DFT results

compound; space group; system; functional; remark; result; lab value
B1 aluminum nitride; -; -; PBEsol; -; static ε_r 18.1; AlN (2H, P63mc): static permittivity 8.5
AgF₂Li; Pmn2₁, #31; -; HSEsol; -; computed band gap E_g 2.94 eV; -
CoNiGeSi; Pmc21; -; MACE-MPA-0 (machine-learned potential); without LO-TO splitting; ω_max(Γ) 344 cm⁻¹; -
(100)-oriented Fe₂Ni₃ surface; C2/m, #12; film 7.2 angstroms in thickness; PBEsol; -; work function Φ 4.21 eV; -
GeSi₃; P6̄m2, #187; boron on the silicon site (BSi) (site 1 of 3), 1 in every 24 substituted; PBEsol; -; substitution energy 0.76 eV; -
Pd₂TiZn; P4/mmm, #123; -; PBEsol; -; "density of electronic states g(E) within roughly 0.2 eV on either side of the Fermi level 0.896 states/eV per atom; mean Fermi speed 2.762 10⁵ m/s"; -
GaAl11; Amm2; neutral Al vacancy (site 7 of 8), 36-atom cell; PBEsol; -; density of electronic states g(E) within roughly 0.4 eV on either side of the Fermi level 0.377 states/eV per atom; -
potassium niobate; Amm2, #38; neutral vacant potassium site (VK), simulation box of 30 atoms; optB88-vdW; -; "computed maximum gap around the Fermi energy 2.289 eV; computed HOMO-LUMO gap 0.000 eV"; -
CuI; P3m1; sheet, 1 layer; PBE+D3(BJ); -; harmonic average of the effective mass of holes over crystal directions 0.520 m_0; -
Mo₃N₄W; P6̄m2, #187; neutral vacant molybdenum site (VMo) (site 2 of 2), 32-site supercell, all Δμ = 0 relative to the elemental phases; r2SCAN; -; energy of formation -0.25 eV; -
AlAs₅Ga₅P; Pm, #6; iron on the gallium site (FeGa) (site 1 of 5), 1 in every 10 substituted; PET-OMat-S (machine-learned potential); -; substitution energy 1.72 eV; -
TaNb3Se16I2; I222; -; PBE; doubtful: it includes the strain energy of another functional's geometry; ΔH_f -0.57 eV/atom; -
CoAgAl4; R-3m; -; LDA; -; density of electronic states g(E) within roughly 0.4 eV on either side of the Fermi level 0.491 states/eV per atom; -
Au₅Ca; F4̄3m, #216; neutral vacant calcium site (VCa), simulation box of 24 atoms; PBEsol; -; "average outward movement of the atoms coordinating the defect site -0.034 angstrom; largest atomic shift in the host crystal 0.397 angstrom"; -
Bi₂Cl₂IP; Pmn2₁, #31; sheet, number of layers: 1; PBE+D3(BJ); -; ionization potential 5.12 eV; -
Al₄IrPt₂; Cm, #8; -; PBE; doubtful: the cell and its end members may not have kept one structure; energy relative to the composition-weighted average of Ir₃Al₄ and Pt₃Al₄ in their C2/m forms 10.71 meV/atom; -